Calculations on tetragonal NbW$_{4}$ in I4/m with DFT-r2SCAN yield a volume of 16.3 Å³ per atom. With PET-MAD-S 1.6+D3(BJ) (machine-learned potential), we obtain for tetragonal SrLiTeF in P4/nmm a volume of 21.6 Å³ per atom.